Sn₂InLa₆ [P6̄2m] / HSE06 / computed band gap Eg 0.00 eV
AlGaInSb₃ [Pm], neutral V_In (site 1 of 2), 48-atom supercell, referenced to the pure elements / PBEsol (remark: doubtful) / formation enthalpy 1.52 eV
ReAl12 [Im-3], (001) surface, 7.5 Å film / HSE12s / computed band gap Eg 0.00 eV
ordered HfS₀.₅Se₁.₅ [Pmn2₁] / r2SCAN+D3(BJ) / V/N 24.9 Å³ per atom
Sn₂TiZrS₈ [P2/m], P_S (next to 2 Sn and 1 Ti), 1 out of 16 / PET-OMAD-S (machine-learned potential) (remark: doubtful: it includes the strain energy of another functional's geometry) / substitution energy 2.06 eV
WYC₂ [Pnma], Si_C (next to 2 W), 1 out of 16 / HSE06 / substitution energy 2.20 eV
VPt3 [Pm-3m] / PBEsol+DMFT / largest screened d-shell local moment in the paramagnetic phase 1.345 μB / maximum instantaneous local moment of a d shell 2.215 μB
Sn₂ZnHf₆, (101̄0)-oriented film, film thickness ~13 Å, plane indexed on the ordered lattice / HSE06 / electron work function 4.05 eV
Ba2Bi2O5 [Pnma] / PBEsol / heat of formation -2.01 eV per atom
AlGaIn₂N₄ [Amm2], neutral V_Al, cell size N_atoms = 32 / PBEsol (remark: doubtful: the cell, or its vacuum, may be too small for this result) / total magnetization of the cell 0.996 μB / max. atomic spin moment ms 0.225 μB
thortveitite-type Sc2Ge2O7 [C2/m] / HSE06 / shortest interatomic distance 1.721 Å
InAgPdHf [F4̄3m] / vdW-DF / electronic DOS in a window of about ±0.4 eV centered on the Fermi energy 0.402 states/eV per atom
SrWO4 [Cmc21], (010) surface, 14.5 Å film / optB88-vdW (remark: doubtful: it includes the strain energy of another functional's geometry) / E_surf 0.59 J/m²
ordered Ga₀.₆Al₀.₄P [C2] / HISS / computed band gap Eg 2.59 eV
CdZn3Se2Te2 [Amm2], neutral Cd vacancy, 32-atom cell / HLE16 / total magnetization of the cell 0.000 μB / max. atomic spin moment ms 0.000 μB
ZnAgZr₄ [P4/mmm], neutral V_Zr (13-fold site), 24-atom supercell, referenced to the pure elements / PBEsol / formation enthalpy 2.28 eV
W₄NbS₁₀ [Cm] / rev-vdW-DF2 / electronic DOS in a window of about ±0.4 eV centered on the Fermi energy 0.244 states/eV per atom
La2PdCu3Sn4 [C222] / optB88-vdW / electronic DOS in a window of about ±0.4 eV centered on the Fermi energy 0.433 states/eV per atom
Pd₁₂FeTi₃ [P6̄m2], neutral V_Ti (site 1 of 2), cell size N_atoms = 48 / r2SCAN / electronic DOS in a window of about ±0.4 eV centered on the Fermi energy 0.679 states/eV per atom / spin polarization ratio near the Fermi energy -1.51 % / max. atomic spin moment ms 3.542 μB
NiBa₃O₄ [R3̄c], B_Ni, 1 out of 4 / mBEEF / total magnetization of the cell 5 μB / max. atomic spin moment ms 1.348 μB
Ag₂AuBa₄(110) surface [C2/m], 13.8 Å thick / r2SCAN-L / electron work function 2.35 eV
VHfTaC3 [I4mm], (100) surface, 9.4 Å film / HSE06 (remark: doubtful: it includes the strain energy of another functional's geometry) / E_surf 3.15 J/m²
MnSbTe, neutral V_Sb in a sheet, cell size N_atoms = 36 / HSE03 (remark: doubtful: this k-mesh is coarse for a metal) / electron work function 4.53 eV
AlZn₂La₃ [P4/mmm] / PET-OMat-S (machine-learned potential) / V/N 26.9 Å³ per atom